Simulation summary

Compound & Space group & Theory & Remark & Enthalpy of formation [eV/atom] \\
\hline
CuNiSb & F-43m & hybrid DFT (HSE06) & - & -0.16 \\
BiScOS$_2$ & Ima2 & DFT (r2SCAN) & - & -1.66 \\
Ba$_3$SiSe$_3$SO & Cm & DFT-PBEsol & - & -1.86 \\
WPtPbO$_6$ & P312 & DFT (r2SCAN) & - & -1.51 \\
Pb3Zr2TiO9 & P3m1 & MS2 & doubtful: it includes the strain energy of another functional's geometry & -2.59 \\
CdSiN$_2$ & I$\bar{4}$2d & hybrid DFT (HSE06) & doubtful: it includes the strain energy of another functional's geometry & -0.61 \\
KCaI$_3$ (potassium calcium iodide) & Cmcm & optB88-vdW & doubtful: it includes the strain energy of another functional's geometry & -1.97 \\
Cs2K2ZnBi2 & R-3m & DFT (LDA) & - & -0.39 \\
AlB$_3$N$_3$As & R3m & DFT (LDA) & doubtful: it includes the strain energy of another functional's geometry & -0.69 \\
RuLuKH$_6$ & F$\bar{4}$3m & PET-OMAD-S (machine-learned potential) & - & -0.30 \\
ZnCdMg$_2$Se$_4$ & I$\bar{4}$2m & hybrid DFT (HSE06) & - & -1.11 \\
Al$_4$BAs$_5$ & R3m & rev-vdW-DF2 & - & -0.29 \\